DFT results

Crystal & Symmetry & Theory & Result \\
\hline
L12 MnPd3 & Pm-3m & LDA & magnetic moment 1.05 Bohr magnetons per atom \\
ZnHg₂Se₂Te & P1, triclinic & r²SCAN & atomic volume 29.1 Å3/atom \\